TaWMoN3 [R3] / PET-OMat-S (machine-learned potential) / bulk modulus: 358 GPa
BaPtAl3 [I4mm] / DFT-HSE06 / bulk modulus: 72 GPa
LaTaN2O [Ima2] / MACE-MPA-0 (machine-learned potential) (remark: doubtful: the cell is unstable against strain in DFT) / bulk modulus: 190 GPa
Rh2CuAl3 [P3m1] / PET-MAD-S 1.6 (machine-learned potential) / bulk modulus: 135 GPa
Bi8PdRh3 [C2/m] / PET-MAD-S 1.6 (machine-learned potential) / bulk modulus: 38 GPa
Na2AgPO4 [I-42m] / MACE-MPA-0 (machine-learned potential) / bulk modulus: 60 GPa
K2AuCuTe2 [P-6m2] / DFT-PBEsol / bulk modulus: 32 GPa
BaSbAsO6 [P312] / PET-OMAD-S+D3(BJ) (machine-learned potential) / bulk modulus: 104 GPa